a-InGaZnO$_4$ at a low density of 5.24 g/cm³, O atom (bonded to 1 Ga and 2 Zn; 3.56 Å from the defect) at interstitial H (charge -1; as H on metal; nearest metals Zn at 1.6 Å, Zn at 1.8 Å, Zn at 3.3 Å, Ga at 3.4 Å and Ga at 3.7 Å); r2SCAN (remark: not checked against measurements; a learned potential made the glass; usually not the lowest form at this charge; without the cell's charged background, about 0.2 eV higher per unit of positive charge; with the core hole its sign may differ); initial-state ΔBE(O 1s) vs. the O mean in the defect-free film: -0.45 eV; initial-state oxygen 1s core-electron binding energy minus that of the same atom without the defect: 0.04 eV